First-principles data

SiCl$_{3}$CH$_{3}$(ads) on TiSi(210) (Si-term., b < c < a) by detailed balance with unit sticking on r²SCAN+rVV10//rev-vdW-DF2 (remark: the same calculation in rev-vdW-DF2 missed its lab check on binding energies) -> common logarithm of the desorption rate coefficient k$_{des}$ in s⁻¹ at 200 °C 10.0, common logarithm of the desorption rate coefficient k$_{des}$ in s⁻¹ at 300 °C 11.0, common logarithm of the desorption rate coefficient k$_{des}$ in s⁻¹ at 400 °C 11.7
Ta((CH3)3CN)(N(CH3)2)3 adsorbed on N-terminated ε-TaN(10-11) by detailed balance with unit sticking on optB88-vdW//rev-vdW-DF2 (remark: the same calculation in rev-vdW-DF2 missed its lab check on binding energies; some starts fell apart, so it may be short-lived) -> common logarithm of the desorption rate coefficient k$_{des}$ in s⁻¹ at 200 °C -22.0, common logarithm of the desorption rate coefficient k$_{des}$ in s⁻¹ at 300 °C -14.2, common logarithm of the desorption rate coefficient k$_{des}$ in s⁻¹ at 400 °C -8.8
CH$_{2}$CHCCH adsorbate on Ru(10$\bar{1}$1) by detailed balance with unit sticking on optB88-vdW//rev-vdW-DF2 (remark: the same calculation in rev-vdW-DF2 missed its lab check on binding energies) -> common logarithm of the desorption rate coefficient k$_{des}$ in s⁻¹ at 200 °C -23.4, common logarithm of the desorption rate coefficient k$_{des}$ in s⁻¹ at 300 °C -16.0, common logarithm of the desorption rate coefficient k$_{des}$ in s⁻¹ at 400 °C -10.8
AlCl on Al/Ni-terminated NiAl(110) by detailed balance with unit sticking on RPBE//rev-vdW-DF2 (remark: the same calculation in rev-vdW-DF2 missed its lab check on binding energies) -> common logarithm of the desorption rate coefficient k$_{des}$ in s⁻¹ at 200 °C -4.9, common logarithm of the desorption rate coefficient k$_{des}$ in s⁻¹ at 300 °C -1.3, common logarithm of the desorption rate coefficient k$_{des}$ in s⁻¹ at 400 °C 1.1
AlCl adsorbate on Cu(111) by detailed balance with unit sticking on optB88-vdW//rev-vdW-DF2 (remark: the same calculation in rev-vdW-DF2 missed its lab check on binding energies) -> common logarithm of the desorption rate coefficient k$_{des}$ in s⁻¹ at 200 °C -6.0, common logarithm of the desorption rate coefficient k$_{des}$ in s⁻¹ at 300 °C -2.3, common logarithm of the desorption rate coefficient k$_{des}$ in s⁻¹ at 400 °C 0.3
Al(CH$_{3}$CH(CH$_{2}$)CH$_{3}$)2Cl* on Al-terminated RuAl(100) by detailed balance with unit sticking on r²SCAN+rVV10//rev-vdW-DF2 (remark: the same calculation in rev-vdW-DF2 missed its lab check on binding energies) -> common logarithm of the desorption rate coefficient k$_{des}$ in s⁻¹ at 200 °C -3.6, common logarithm of the desorption rate coefficient k$_{des}$ in s⁻¹ at 300 °C 0.4, common logarithm of the desorption rate coefficient k$_{des}$ in s⁻¹ at 400 °C 3.1
N/Ti-terminated TiN(100) with adsorbed TiI3 by detailed balance with unit sticking on r²SCAN+rVV10//rev-vdW-DF2 (remark: the same calculation in rev-vdW-DF2 missed its lab check on binding energies) -> common logarithm of the desorption rate coefficient k$_{des}$ in s⁻¹ at 200 °C -21.9, common logarithm of the desorption rate coefficient k$_{des}$ in s⁻¹ at 300 °C -14.9, common logarithm of the desorption rate coefficient k$_{des}$ in s⁻¹ at 400 °C -10.1
RhCl(CO)$_{2}$ on Al/Rh-terminated RhAl(110) by detailed balance with unit sticking on rev-vdW-DF2 (remark: this method missed its lab check on binding energies; some starts fell apart, so it may be short-lived) -> common logarithm of the desorption rate coefficient k$_{des}$ in s⁻¹ at 200 °C -16.7, common logarithm of the desorption rate coefficient k$_{des}$ in s⁻¹ at 300 °C -10.6, common logarithm of the desorption rate coefficient k$_{des}$ in s⁻¹ at 400 °C -6.4
CH$_{3}$I on the Ru/Si-terminated CsCl-type RuSi(110) surface by detailed balance with unit sticking on optB88-vdW//rev-vdW-DF2 (remark: the same calculation in rev-vdW-DF2 missed its lab check on binding energies) -> common logarithm of the desorption rate coefficient k$_{des}$ in s⁻¹ at 200 °C 7.1, common logarithm of the desorption rate coefficient k$_{des}$ in s⁻¹ at 300 °C 8.5, common logarithm of the desorption rate coefficient k$_{des}$ in s⁻¹ at 400 °C 9.4
PtO$_{2}$ adsorbate on Pt(111) by detailed balance with unit sticking on rev-vdW-DF2 (remark: this method missed its lab check on binding energies) -> common logarithm of the desorption rate coefficient k$_{des}$ in s⁻¹ at 200 °C -14.3, common logarithm of the desorption rate coefficient k$_{des}$ in s⁻¹ at 300 °C -8.8, common logarithm of the desorption rate coefficient k$_{des}$ in s⁻¹ at 400 °C -5.0
NHNH adsorbate on Ir(111) by detailed balance with unit sticking on r²SCAN+rVV10//rev-vdW-DF2 (remark: the same calculation in rev-vdW-DF2 missed its lab check on binding energies) -> common logarithm of the desorption rate coefficient k$_{des}$ in s⁻¹ at 200 °C -7.4, common logarithm of the desorption rate coefficient k$_{des}$ in s⁻¹ at 300 °C -3.2, common logarithm of the desorption rate coefficient k$_{des}$ in s⁻¹ at 400 °C -0.2
SiH3CH3 adsorbed on Si-terminated NbSi2(10-12) by detailed balance with unit sticking on rev-vdW-DF2 (remark: this method missed its lab check on binding energies) -> common logarithm of the desorption rate coefficient k$_{des}$ in s⁻¹ at 200 °C 7.8, common logarithm of the desorption rate coefficient k$_{des}$ in s⁻¹ at 300 °C 9.3, common logarithm of the desorption rate coefficient k$_{des}$ in s⁻¹ at 400 °C 10.4
Al(CH$_{3}$)$_{3}$ adsorbate on Rh(111) by detailed balance with unit sticking on RPBE//rev-vdW-DF2 (remark: the same calculation in rev-vdW-DF2 missed its lab check on binding energies) -> common logarithm of the desorption rate coefficient k$_{des}$ in s⁻¹ at 200 °C 9.3, common logarithm of the desorption rate coefficient k$_{des}$ in s⁻¹ at 300 °C 10.8, common logarithm of the desorption rate coefficient k$_{des}$ in s⁻¹ at 400 °C 11.8
AlI adsorbed on Mo(110) by detailed balance with unit sticking on rev-vdW-DF2 (remark: this method missed its lab check on binding energies) -> common logarithm of the desorption rate coefficient k$_{des}$ in s⁻¹ at 200 °C -17.3, common logarithm of the desorption rate coefficient k$_{des}$ in s⁻¹ at 300 °C -11.5, common logarithm of the desorption rate coefficient k$_{des}$ in s⁻¹ at 400 °C -7.5
Ti(C$_{6}$H$_{6}$)$_{2}$ adsorbed on the Si-terminated C54 TiSi$_{2}$(111) surface by detailed balance with unit sticking on rev-vdW-DF2 (remark: this method missed its lab check on binding energies) -> common logarithm of the desorption rate coefficient k$_{des}$ in s⁻¹ at 200 °C 7.1, common logarithm of the desorption rate coefficient k$_{des}$ in s⁻¹ at 300 °C 8.8, common logarithm of the desorption rate coefficient k$_{des}$ in s⁻¹ at 400 °C 10.0
Al(N(CH3)2)2Cl adsorbed on Al/Co-terminated CoAl(110) by detailed balance with unit sticking on optB88-vdW//rev-vdW-DF2 (remark: the same calculation in rev-vdW-DF2 missed its lab check on binding energies) -> common logarithm of the desorption rate coefficient k$_{des}$ in s⁻¹ at 200 °C -8.7, common logarithm of the desorption rate coefficient k$_{des}$ in s⁻¹ at 300 °C -3.8, common logarithm of the desorption rate coefficient k$_{des}$ in s⁻¹ at 400 °C -0.4
Cl adatom on the Si-terminated (111) surface of CoSi$_{2}$ by detailed balance with unit sticking on optB88-vdW//rev-vdW-DF2 (remark: the same calculation in rev-vdW-DF2 missed its lab check on binding energies) -> common logarithm of the desorption rate coefficient k$_{des}$ in s⁻¹ at 200 °C -18.8, common logarithm of the desorption rate coefficient k$_{des}$ in s⁻¹ at 300 °C -13.1, common logarithm of the desorption rate coefficient k$_{des}$ in s⁻¹ at 400 °C -9.0
cyclo[CH(CH3)CH2CH2CH2CH2] adsorbed on Sc/Si-terminated ScSi(010) (axes c < a < b) by detailed balance with unit sticking on rev-vdW-DF2 (remark: this method missed its lab check on binding energies) -> common logarithm of the desorption rate coefficient k$_{des}$ in s⁻¹ at 200 °C 10.8, common logarithm of the desorption rate coefficient k$_{des}$ in s⁻¹ at 300 °C 11.8, common logarithm of the desorption rate coefficient k$_{des}$ in s⁻¹ at 400 °C 12.6
AlBr$_{2}$I adsorbed on Al-terminated γ-TiAl(110) by detailed balance with unit sticking on RPBE//rev-vdW-DF2 (remark: the same calculation in rev-vdW-DF2 missed its lab check on binding energies) -> common logarithm of the desorption rate coefficient k$_{des}$ in s⁻¹ at 200 °C 4.5, common logarithm of the desorption rate coefficient k$_{des}$ in s⁻¹ at 300 °C 6.7, common logarithm of the desorption rate coefficient k$_{des}$ in s⁻¹ at 400 °C 8.2
Zn(C2H5)F adsorbed on W(110) by detailed balance with unit sticking on rev-vdW-DF2 (remark: this method missed its lab check on binding energies; an adsorbate has partly split) -> common logarithm of the desorption rate coefficient k$_{des}$ in s⁻¹ at 200 °C -5.5, common logarithm of the desorption rate coefficient k$_{des}$ in s⁻¹ at 300 °C -1.8, common logarithm of the desorption rate coefficient k$_{des}$ in s⁻¹ at 400 °C 0.7
AlI on Al/Sc-terminated Al$_{3}$Sc(111) by detailed balance with unit sticking on r²SCAN+rVV10//rev-vdW-DF2 (remark: the same calculation in rev-vdW-DF2 missed its lab check on binding energies) -> common logarithm of the desorption rate coefficient k$_{des}$ in s⁻¹ at 200 °C -11.1, common logarithm of the desorption rate coefficient k$_{des}$ in s⁻¹ at 300 °C -6.4, common logarithm of the desorption rate coefficient k$_{des}$ in s⁻¹ at 400 °C -3.1
cyclo[CH(SiCl$_{3}$)CHCHCHCH](ads) on NiSi(111), Ni/Si-terminated by detailed balance with unit sticking on rev-vdW-DF2 (remark: this method missed its lab check on binding energies) -> common logarithm of the desorption rate coefficient k$_{des}$ in s⁻¹ at 200 °C -0.5, common logarithm of the desorption rate coefficient k$_{des}$ in s⁻¹ at 300 °C 3.0, common logarithm of the desorption rate coefficient k$_{des}$ in s⁻¹ at 400 °C 5.4
CH3NC(CH3)NCH2 adsorbed on Ni-terminated δ-Ni2Si(100) (axes b < a < c) by detailed balance with unit sticking on optB88-vdW//rev-vdW-DF2 (remark: the same calculation in rev-vdW-DF2 missed its lab check on binding energies) -> common logarithm of the desorption rate coefficient k$_{des}$ in s⁻¹ at 200 °C -9.6, common logarithm of the desorption rate coefficient k$_{des}$ in s⁻¹ at 300 °C -4.7, common logarithm of the desorption rate coefficient k$_{des}$ in s⁻¹ at 400 °C -1.3
Ir(EtCp)(cod) adsorbed on Al/Ir-terminated IrAl(110), cod: 1,5-cyclooctadiene by detailed balance with unit sticking on r²SCAN+rVV10//rev-vdW-DF2 (remark: the same calculation in rev-vdW-DF2 missed its lab check on binding energies) -> common logarithm of the desorption rate coefficient k$_{des}$ in s⁻¹ at 200 °C 6.0, common logarithm of the desorption rate coefficient k$_{des}$ in s⁻¹ at 300 °C 8.0, common logarithm of the desorption rate coefficient k$_{des}$ in s⁻¹ at 400 °C 9.5
Si$_{3}$H$_{8}$(ads) on HfSi(210) (Si-term., b < c < a) by detailed balance with unit sticking on rev-vdW-DF2 (remark: this method missed its lab check on binding energies; an adsorbate has partly split) -> common logarithm of the desorption rate coefficient k$_{des}$ in s⁻¹ at 200 °C -7.5, common logarithm of the desorption rate coefficient k$_{des}$ in s⁻¹ at 300 °C -2.7, common logarithm of the desorption rate coefficient k$_{des}$ in s⁻¹ at 400 °C 0.6
AlBr$_{3}$ adsorbate on Al$_{3}$Ta(110), Al-terminated by detailed balance with unit sticking on optB88-vdW//rev-vdW-DF2 (remark: the same calculation in rev-vdW-DF2 missed its lab check on binding energies) -> common logarithm of the desorption rate coefficient k$_{des}$ in s⁻¹ at 200 °C -7.9, common logarithm of the desorption rate coefficient k$_{des}$ in s⁻¹ at 300 °C -3.6, common logarithm of the desorption rate coefficient k$_{des}$ in s⁻¹ at 400 °C -0.7
Ir(Me-amd)(CO)2 adsorbed on Si-terminated IrSi(011) (axes b < a < c), Me-amd: N,N'-dimethylacetamidinate by detailed balance with unit sticking on r²SCAN+rVV10//rev-vdW-DF2 (remark: the same calculation in rev-vdW-DF2 missed its lab check on binding energies) -> common logarithm of the desorption rate coefficient k$_{des}$ in s⁻¹ at 200 °C -22.3, common logarithm of the desorption rate coefficient k$_{des}$ in s⁻¹ at 300 °C -14.7, common logarithm of the desorption rate coefficient k$_{des}$ in s⁻¹ at 400 °C -9.5
cyclo[C(CHCH3)CHCHCHCH] adsorbed on Si-terminated NiSi2(111) by detailed balance with unit sticking on optB88-vdW//rev-vdW-DF2 (remark: the same calculation in rev-vdW-DF2 missed its lab check on binding energies) -> common logarithm of the desorption rate coefficient k$_{des}$ in s⁻¹ at 200 °C -4.1, common logarithm of the desorption rate coefficient k$_{des}$ in s⁻¹ at 300 °C -0.1, common logarithm of the desorption rate coefficient k$_{des}$ in s⁻¹ at 400 °C 2.7
HI on Co/Si-terminated CoSi(100) by detailed balance with unit sticking on optB88-vdW//rev-vdW-DF2 (remark: the same calculation in rev-vdW-DF2 missed its lab check on binding energies) -> common logarithm of the desorption rate coefficient k$_{des}$ in s⁻¹ at 200 °C 7.2, common logarithm of the desorption rate coefficient k$_{des}$ in s⁻¹ at 300 °C 8.4, common logarithm of the desorption rate coefficient k$_{des}$ in s⁻¹ at 400 °C 9.3
HCHO adsorbed on Al-terminated θ-CuAl2(001) by detailed balance with unit sticking on rev-vdW-DF2 (remark: this method missed its lab check on binding energies) -> common logarithm of the desorption rate coefficient k$_{des}$ in s⁻¹ at 200 °C -8.6, common logarithm of the desorption rate coefficient k$_{des}$ in s⁻¹ at 300 °C -4.1, common logarithm of the desorption rate coefficient k$_{des}$ in s⁻¹ at 400 °C -0.9
SiI$_{4}$ adsorbate on Mo$_{3}$Si(110), Si-terminated by detailed balance with unit sticking on r²SCAN+rVV10//rev-vdW-DF2 (remark: the same calculation in rev-vdW-DF2 missed its lab check on binding energies; some starts fell apart, so it may be short-lived) -> common logarithm of the desorption rate coefficient k$_{des}$ in s⁻¹ at 200 °C -8.3, common logarithm of the desorption rate coefficient k$_{des}$ in s⁻¹ at 300 °C -3.9, common logarithm of the desorption rate coefficient k$_{des}$ in s⁻¹ at 400 °C -0.9
N2 adsorbed on Al-terminated Al3Ti(110) by detailed balance with unit sticking on r²SCAN+rVV10//rev-vdW-DF2 (remark: the same calculation in rev-vdW-DF2 missed its lab check on binding energies) -> common logarithm of the desorption rate coefficient k$_{des}$ in s⁻¹ at 200 °C 9.8, common logarithm of the desorption rate coefficient k$_{des}$ in s⁻¹ at 300 °C 11.0, common logarithm of the desorption rate coefficient k$_{des}$ in s⁻¹ at 400 °C 11.8